Computed values

| formula | symmetry | case | functional | remark | result |
|---|---|---|---|---|---|
| Si | Fd-3m, cubic | ordered substitutional alloy with B occupying 1/32 of the Si sites, charge-neutral Si31B cell with I-43m symmetry | r2SCAN meta-GGA | good to about 1 Å³ | volume change per B atom relative to the pure host -18.0 Å3 |
| polar orthorhombic (Pca21) Hf0.5Zr0.5O2 with Y on 12.5% of the cation sites and compensating vacancies on 3.12% of the O sites | - | polar-phase (111) in-plane lattice, ε∥ = 0%, this phase in its lowest-energy epitaxial orientation, single quasirandom Hf14Zr14Y4O62 supercell | r2SCAN+rVV10 | - | average Bader charge per Y atom 2.25 e; average Bader charge per Hf atom 2.72 e; average Bader charge per Zr atom 2.68 e; average Bader charge per O atom -1.37 e |
| amorphous multicomponent oxide with In, Ga and Zn cations in a mole ratio of 3:1:1 | - | In atom (with a share of the trapped electrons; neighbours O at 2.13, 2.19, 2.21 and 2.24 Å; nearest metal In at 2.80 Å; 3.03 Å from the defect) at interstitial H (charge -1; as a hydroxyl; nearest metals Zn at 2.3 Å, In at 2.4 Å, In at 2.5 Å, In at 3.0 Å and In at 3.2 Å) | r2SCAN meta-GGA | not checked against measurements; a learned potential made the glass; it may ionize in a larger cell; metals trap two of the electrons, and in HSE06 such forms are almost never as stable as charge +1; without the cell's charged background, about 0.2 eV higher per unit of positive charge; with the core hole its sign may differ | ΔEB(In 1s, initial state) with respect to the pristine-film In average 0.45 eV; change in the atom's initial-state In 1s binding energy on introducing the defect 0.13 eV |
| amorphous multicomponent oxide with In, Ga and Zn cations in a mole ratio of 1:1:2 | - | nearest metal to an H on metal at interstitial H (charge -1) | LAK ΔSCF on r2SCAN geometries | not checked against measurements; a learned potential made the glass; some sites include a lasting rearrangement of the glass; most sites probably have a lower form | site-to-site variation (1σ) in the Ga 2p core-level shift across the 9 sites where the atom in question is Ga 0.16 eV; site-to-site variation (1σ) in the Zn 2p core-level shift across the 22 sites where the atom in question is Zn 0.30 eV |